Computed values

Compound	Symmetry	Method	Result	expt.
Na$_{6}$BaO$_{4}$	P4$_{2}$/nmc	r2SCAN shifted to the HSE06 gap	index of refraction at 589 nm for light polarized perpendicular to the c-axis 1.77; refractive index n$_{c}$ at 589 nm 1.75	-
BaTmF5	C2/c	r2SCAN shifted to the HSE06 gap	refractive index at 589 nm in a direction 37° from the a axis 1.54; refractive index at 589 nm at 39° to the c axis 1.55; refractive index at 589 nm for light polarized along b 1.56	-
ordered TlI$_{0.6}$Br$_{0.4}$	C2/m	r2SCAN shifted to the HSE06 gap + SOC	refractive index at 589 nm at 14° to the c axis 2.66; refractive index at 589 nm for light polarized along b 2.69; refractive index at 589 nm in a direction 15° from the a axis 2.69	-
NaAgCuF6	P42nm	r2SCAN shifted to the HSE06 gap	index of refraction at 589 nm for light polarized perpendicular to the c-axis 2.20; refractive index n$_{c}$ at 589 nm 2.16	-
9R-CsNiF$_{3}$	-	r2SCAN+U shifted to the HSE06 gap	index of refraction at 589 nm for light polarized perpendicular to the c-axis 1.57; refractive index n$_{c}$ at 589 nm 1.59	CsNiF3 (P63/mmc): refractive index 1.4784 (at 589 nm, middle principal value), refractive index 1.5102 (at 589 nm, greatest principal value)
Cu$_{2}$CdGeTe$_{2}$Se$_{2}$	C2	r2SCAN+rVV10 shifted to the HSE06 gap	refractive index at 589 nm at 27° to the c axis 3.16; refractive index at 589 nm for light polarized along b 3.15; refractive index at 589 nm in a direction 54° from the a axis 3.73	-
Na$_{2}$S$_{5}$	Pnma	r2SCAN shifted to the HSE06 gap	refractive index along the a axis at 589 nm 2.00; refractive index at 589 nm for light polarized along b 2.34; refractive index n$_{c}$ at 589 nm 2.24	-
Li2YNpTe4	P2/m	r2SCAN+rVV10 shifted to the HSE06 gap	refractive index at 589 nm nearly parallel to a* 2.94; refractive index at 589 nm for light polarized along b 3.17; refractive index at 589 nm at 5° to the c axis 3.29	-
FeGeSbO$_{6}$	P-31c	r2SCAN+U shifted to the HSE06 gap	index of refraction at 589 nm for light polarized perpendicular to the c-axis 2.14; refractive index n$_{c}$ at 589 nm 2.12	-
Tl$_{4}$AlF$_{7}$	C2/m	r2SCAN+rVV10 shifted to the HSE06 gap	refractive index at 589 nm in a direction 62° from the a axis 1.84; refractive index at 589 nm for light polarized along b 1.99; refractive index at 589 nm at 25° to the c axis 2.01	-
NiAuF$_{6}$	C2/c	r2SCAN+U shifted to the HSE06 gap	refractive index at 589 nm in a direction 38° from the a axis 2.10; refractive index at 589 nm for light polarized along b 2.19; refractive index at 589 nm at 35° to the c axis 2.51	-
RbH$_{2}$BrF$_{8}$	C2/m	r2SCAN shifted to the HSE06 gap	refractive index at 589 nm for light polarized along b 1.59; refractive index at 589 nm in a direction 13° from the a axis 1.61; refractive index at 589 nm at 26° to the c axis 1.63	-
SrCoF$_{4}$	P2$_{1}$	r2SCAN+U shifted to the HSE06 gap	refractive index at 589 nm normal to the ab plane 1.50; refractive index at 589 nm for light polarized along b 1.51; refractive index along the a axis at 589 nm 1.53	SrCoF4 (phase not stated): refractive index 1.496 (at 589 nm, greatest principal value)
SiBCNH3Cl5	P21/m	r2SCAN+rVV10 shifted to the HSE06 gap	refractive index at 589 nm for light polarized along b 1.65; refractive index at 589 nm at 41° to the c axis 1.69; refractive index at 589 nm in a direction 46° from the a axis 1.72	-
RbBiHgF6	P312	r2SCAN shifted to the HSE06 gap	index of refraction at 589 nm for light polarized perpendicular to the c-axis 1.61; refractive index n$_{c}$ at 589 nm 1.53	-
PbGa$_{2}$I$_{2}$Br$_{2}$	C2/m	r2SCAN shifted to the HSE06 gap + SOC	refractive index at 589 nm in a direction 41° from the a axis 2.63; refractive index at 589 nm for light polarized along b 2.96; refractive index at 589 nm at 11° to the c axis 2.97	-
PrSc(BO3)2	R-3	r2SCAN shifted to the HSE06 gap	index of refraction at 589 nm for light polarized perpendicular to the c-axis 1.83; refractive index n$_{c}$ at 589 nm 1.77	-
C$_{7}$H$_{9}$Cl$_{4}$Hg$_{2}$NO	P-1	r2SCAN+rVV10 shifted to the HSE06 gap	refractive index at 589 nm in a direction 18° from the a axis 1.75; refractive index at 589 nm at 34° to the c axis 1.89; refractive index at 589 nm for light polarized at 22° to b 1.96	-
K$_{3}$(CO$_{3}$)F	R-3c	r2SCAN shifted to the HSE06 gap	index of refraction at 589 nm for light polarized perpendicular to the c-axis 1.54; refractive index n$_{c}$ at 589 nm 1.45	-
Eu$_{2}$(CN$_{2}$)Br$_{2}$	C2/m	r2SCAN shifted to the HSE06 gap	refractive index at 589 nm at 21° to the c axis 1.91; refractive index at 589 nm for light polarized along b 1.93; refractive index at 589 nm in a direction 14° from the a axis 2.13	-
CsYMnCl$_{6}$	P312	r2SCAN+U+rVV10 shifted to the HSE06 gap	index of refraction at 589 nm for light polarized perpendicular to the c-axis 1.67; refractive index n$_{c}$ at 589 nm 1.66	-
LaTmS$_{3}$	P2$_{1}$/m	r2SCAN shifted to the HSE06 gap	index of refraction at 589 nm almost perpendicular to the ab-plane 2.74; refractive index at 589 nm for light polarized along b 2.75; refractive index at 589 nm in a direction 8° from the a axis 2.77	-
C11H15N5OS2	P-1	r2SCAN+rVV10 shifted to the HSE06 gap	refractive index at 589 nm in a direction 42° from the a axis 1.65; refractive index at 589 nm at 26° to the c axis 1.80; refractive index at 589 nm for light polarized at 52° to b 1.84	-
Tl3Pm2TmSe6	C2/m	r2SCAN+rVV10 shifted to the HSE06 gap	refractive index at 589 nm for light polarized along b 2.99; refractive index along the a axis at 589 nm 2.99; refractive index at 589 nm normal to the ab plane 3.07	-